Calculated properties

Mn$_2$La$_2$O$_3$Te$_2$ [No. 139] / PBEsol+SOC / largest local spin magnetic moment μ$_{spin}$: 4.099 μ_B / maximum absolute local orbital moment: 0.029 μ_B